Simulation summary

clean Mo(110) surface, surface Mo atom (bonded to 10 Mo, and to W of the adsorbate; level with the adsorbate-free surface's top heavy atom; one of 2 alike) beside the adsorbed product of the step WF4* → WF3* + F* (earlier: WF6 dissociates at its bond to F, then the fragment gives F to the face), surface concentration Γ = 0.89 nm⁻²
functional: RPBE ΔSCF on r2SCAN+rVV10 geometries
remark: its lab check passed, but had no case like this; the product may have lower forms
binding energy Eb of the molybdenum 3d5/2 level with respect to the Fermi energy after calibration to one experimental line: 227.55 eV
XPS chemical shift of Mo 3d5/2 from the substrate component: -0.35 eV